LAK with a full core hole on r2SCAN geometries predicts that an O atom (neighbours Zn at 1.90 Å (which has 5 O), In at 2.04 Å (5 O), In at 2.19 Å (6 O)) in InGaZnO4 (amorphous) (sample 2, generated by quenching, no defect introduced, smeared by 1 eV, energy axis anchored to the peak position measured for ZnO) (remark: not checked against measurements; a learned potential made the glass) has a peak cross-section of the O K-edge absorption (1st of 3 peaks) of 0.97 Mb, a peak cross-section of the O K-edge absorption (2nd of 3 peaks) of 0.58 Mb and a peak cross-section of the O K-edge absorption (3rd of 3 peaks) of 0.68 Mb.